We ran PBEsol on BaNi3Ga2 in P-1, triclinic and found that its K_0 is 56 GPa.

When Ta5Fe in C2/m, monoclinic is calculated with r2SCAN, the K_0 is 193 GPa.

When InGaNb2O8 in P2, monoclinic is calculated with SevenNet-0 (machine-learned potential), the K_0 is 164 GPa.

When TiTe4 in P4/mcc, tetragonal is calculated with PET-OMat-S (machine-learned potential), the K_0 is 30 GPa.

When rock-salt BaO in Fm-3m is calculated with AFQMC, the K_0 is 78 GPa. Experiment gives it a bulk modulus of 66.2 GPa (6-coordinated).

When Li2AgAsSeS3 in Cm, monoclinic is calculated with PET-MAD-S 1.6 (machine-learned potential), the K_0 is 38 GPa.

We ran PET-OMAD-S (machine-learned potential) on Li2SrAsH in Cmcm, orthorhombic and found that its K_0 is 38 GPa.

When MgScGaSe4 in P222 is calculated with SevenNet-0 (machine-learned potential), the K_0 is 32 GPa.